LaAcTh2As4 (space group P2/m) | r2SCAN+rVV10 | mean Bader charge (La): 1.59 e | mean Bader charge (Ac): 1.72 e | mean Bader charge (Th): 1.92 e | mean Bader charge (As): -1.79 e
Zr-Ti-Al compound ZrTiAl (space group Cmcm) | r²SCAN | mean Bader charge (Zr): 0.60 e | mean Bader charge (Ti): 0.60 e | mean Bader charge (Al): -1.19 e
Sc-Cu-Ga compound Sc₂Cu₂Ga (space group Immm) | r²SCAN | mean Bader charge (Sc): 1.50 e | mean Bader charge (Cu): -1.08 e | mean Bader charge (Ga): -0.84 e
CsYSeS (space group P-3m1) | r2SCAN+rVV10 | mean Bader charge (Cs): 0.77 e | mean Bader charge (Y): 2.01 e | mean Bader charge (Se): -1.37 e | mean Bader charge (S): -1.42 e
barium uranium telluride (Ba₃UTe₇) (space group Imm2) | r2SCAN+rVV10 | mean Bader charge (Ba): 1.39 e | mean Bader charge (U): 1.79 e | mean Bader charge (Te): -0.85 e
Ba-Rh-Zn compound BaRhZn₂ (space group Cmcm) | r²SCAN | mean Bader charge (Ba): 1.16 e | mean Bader charge (Rh): -1.04 e | mean Bader charge (Zn): -0.06 e
Sc-Co-Pt compound Sc₄CoPt₃ (space group Pmmm) | r²SCAN | mean Bader charge (Sc): 1.62 e | mean Bader charge (Co): -1.09 e | mean Bader charge (Pt): -1.80 e
cesium barium copper fluoride (Cs₂BaCu₃F₁₂) (space group C2/m) | r²SCAN | mean Bader charge (Cs): 0.94 e | mean Bader charge (Ba): 1.74 e | mean Bader charge (Cu): 1.66 e | mean Bader charge (F): -0.72 e
Ca-Pd-Zn-Al compound Ca₂Pd₃ZnAl₄ (space group P-4m2) | r²SCAN | mean Bader charge (Ca): 1.42 e | mean Bader charge (Pd): -2.43 e | mean Bader charge (Zn): -0.95 e | mean Bader charge (Al): 1.35 e
potassium bismuth plutonium selenide (K₃BiPu₂Se₆) (space group C2/m) | r2SCAN+rVV10 | mean Bader charge (K): 0.80 e | mean Bader charge (Bi): 1.20 e | mean Bader charge (Pu): 1.74 e | mean Bader charge (Se): -1.18 e
CsAuBr2Cl (space group I4/mmm) | r2SCAN+rVV10 | mean Bader charge (Cs): 0.87 e | mean Bader charge (Au): 0.46 e | mean Bader charge (Br): -0.39 e | mean Bader charge (Cl): -0.55 e
IrInSn3 (space group Pmma) | r²SCAN | mean Bader charge (Ir): -1.26 e | mean Bader charge (In): 0.42 e | mean Bader charge (Sn): 0.28 e